{"compound": "Mo3Zn2O8 (10-10) surface", "space_group": "P63mc", "system": "outermost layer half a plane of O, subsurface O", "method": "r2SCAN+U", "filled surface states above valence top [eV]": 1.36, "empty surface states below conduction bottom [eV]": 0.49, "tensile surface stress averaged over directions [N/m]": 0.8}
{"compound": "VIn2O5 (100) surface", "space_group": "Pna21", "system": "outermost layer O, subsurface In, O, O and InV", "method": "r2SCAN+U", "filled surface states above valence top [eV]": 0.27, "empty surface states below conduction bottom [eV]": 0.12, "tensile surface stress averaged over directions [N/m]": 1.1}
{"compound": "Y2C3N6 (11-20) surface", "space_group": "R-3c", "system": "outermost layer CN2 (out of CN4), subsurface 2 N (out of CN4) and 2 C", "method": "r2SCAN", "filled surface states above valence top [eV]": 1.30, "tensile surface stress averaged over directions [N/m]": -0.1}
{"compound": "NdK2P2S7 (10-3) surface", "space_group": "P21/c", "system": "outermost layer half a plane of S, subsurface half a plane of K4S8, half a plane of S and P", "method": "r2SCAN+rVV10", "remark": "4f levels left out", "filled surface states above valence top [eV]": 0.15, "tensile surface stress averaged over directions [N/m]": 0.2}
{"compound": "norsethite BaMgC2O6 (01-12) surface", "space_group": "R-3m", "system": "outermost layer O, subsurface C, 2 O and BaMg", "method": "r2SCAN", "filled surface states above valence top [eV]": 0.66, "tensile surface stress averaged over directions [N/m]": -0.2}
{"compound": "AgBaSeF (102) surface", "space_group": "P4/nmm", "system": "outermost layer AgF, subsurface Se", "method": "r2SCAN", "filled surface states above valence top [eV]": 0.31, "tensile surface stress averaged over directions [N/m]": 0.5}
{"compound": "MgAl2O4 spinel", "space_group": "Fd-3m", "system": "(110) surface, ending in half a plane of Al over O", "method": "r2SCAN", "filled surface states above valence top [eV]": 0.48, "empty surface states below conduction bottom [eV]": 1.39, "tensile surface stress averaged over directions [N/m]": -0.1}
{"compound": "MoCaSr2O6 (100) surface", "space_group": "Pmmn", "system": "outermost layer half a plane of O, subsurface O, Sr2CaMoO2, O and 2 O", "method": "r2SCAN", "filled surface states above valence top [eV]": 0.52, "tensile surface stress averaged over directions [N/m]": 2.0}